First-principles data

Compound, Space group, System, Method, Result
PdTeSe, P-3m1, 4 + 4 superlattice, r²SCAN+D3(BJ)+SOC, electronic density of states near the Fermi level (within about 0.4 eV) 0.423 states/eV per atom
Sc2AlGaN4, Pm, superlattice with 2/2 periodicity, DFT-PBEsol, crystallographic density Dx 4.080 g/cm3; average distance from each atom to its closest neighbor 1.953 Å; cell length a 5.940 Å; b 3.341 Å; c-axis lattice parameter 9.953 Å; angle β between the conventional lattice vectors a and c 90.02 deg
Zr3Ta3AlIr, R3, 1 + 1 superlattice, DFT (r2SCAN), V/N 18.6 Å³/atom
Ni2Pd2Au, Pmmn, superlattice with 2/2 periodicity, DFT-PBEsol, electronic density of states near the Fermi level (within about 0.4 eV) 1.347 states/eV per atom; spin polarization ratio near the Fermi energy -57.43 %; maximum atom-resolved spin moment 0.814 μ_B
Li2Se2AsPS2, Pm, superlattice with 2/2 periodicity, DFT-PBEsol, formation enthalpy -0.62 eV atom⁻¹
Ti4CrWAl4, P4/m, -, PBEsol+DMFT, theoretical band-gap energy 0.00 eV
Nb2Mo2C3, R3m, superlattice with 4/4 periodicity, hybrid DFT (HSE06), formation enthalpy -0.35 eV atom⁻¹
Zr8TeSe2S, Cm, superlattice with 1/1 periodicity, DFT (LDA), electronic density of states near the Fermi level (within about 0.4 eV) 0.599 states/eV per atom
ordered Mo0.5W0.5Pt2, Pmmm, superlattice with 1/1 periodicity, DFT (r2SCAN), theoretical band-gap energy 0.00 eV
CdHgSeS, R-3m, 2 + 2 superlattice, DFT-PBEsol, formation enthalpy -0.28 eV atom⁻¹
V2SiGeO4, R-3m, superlattice with 2/2 periodicity, DFT (r2SCAN), crystallographic density Dx 4.876 g/cm3; average distance from each atom to its closest neighbor 1.934 Å; cell length a 2.910 Å; c-axis lattice parameter 74.31 Å; average nearest-neighbor distance around Ge (CN = 2) 2.162 Å; average nearest-neighbor distance around Si (CN = 2) 1.799 Å
MgZnSn2Sb4, I-4, 1 + 1 superlattice, r²SCAN+D3(BJ), orientationally averaged effective hole mass (harmonic average) 0.087 mₑ